Simulation summary

Q: What does ωB97X-D3(BJ) give for gaseous Pt(CO)2(NH3) (name: amminedicarbonylplatinum)?
A: The Pt–C interatomic distance (central atom to ligand) is 1.893 Å, the Pt–N separation is 2.325 Å, the θ(C–Pt–C) is 129 degrees, the θ_min(C–Pt–N) is 114 degrees and the widest C–Pt–N angle is 116 degrees.